At the r2SCAN+rVV10 level, a film of La2SiO5(100) [P2_1/c] on Cu(110) [Fm-3m] (remark: this method missed its lab check) shows an out-of-plane static permittivity of the film's bulk crystal of 13.4 and a surface-normal component of the film material's bulk electronic dielectric tensor of 3.68.
According to DFT (r2SCAN), a crystalline Ru3Zr/a-Al2O3 gate stack, with 7 interfacial O atoms per nm² (remark: a learned potential made the glass; this method failed its lab check) has an EWF of 4.747 eV.